DFT results

Within r²SCAN, Ag2S3Si in Cmc2_1, #36 is found to have a V/N of 21.3 A^3/atom.
Ba16Hf7O32Ru in P4/mmm, #123 was studied in GGA-PBEsol, where its mass density equals 7.43 g/cm³ and its formation energy ΔE_cp relative to the most competing phases equals 2 meV/atom.
Within r²SCAN, Cu2CdSnTe2Se2 in Fmm2 is found to have a V/N of 27.3 A^3/atom.
AuBiO2 in C2/c, #15 was studied in r²SCAN, where its V/N equals 19.1 A^3/atom.
Mg8Mn3O11 in R-3m, #166 was studied in r²SCAN, where its formation energy per atom equals -2.66 eV per atom.
Within HSE06 with spin-orbit coupling where it matters, averaged at 300 K, over all directions, CBTSe in Ama2, #40 is found to have a direction-averaged hole mass from HSE06 of 1.10 m₀.
Within r²SCAN, BrF2Y in P2_1/m, #11 is found to have a modulus of rigidity of 32 GPa and a Young's modulus (Y) of 81 GPa.
Within r²SCAN, Hg3In in Pm-3m is found to have a magnetic moment per atom of 0.00 μB per atom.
H_i in NiSnZn in F-43m, #216 was studied in r²SCAN, where its binding energy E_b of one inserted H atom equals -0.48 eV, its V(host + one H atom) − V(host) equals 3.6 Å3 and its change in total cell magnetisation on addition of one hydrogen atom equals 0.00 Bohr magnetons.
Within r²SCAN, CrNi6Sn in P-6m2, #187 is found to have a V/N of 11.8 A^3/atom.
Within r²SCAN, the (20-1) surface plane of CsLiO4Zn3 in Cm, #8 (remark: may be polar) is found to have a surface energy of 0.41 J/m^2.
Within r²SCAN, the (3-1-21) surface plane of Au4La3 in R-3, #148 is found to have a surface energy of 0.92 J/m^2.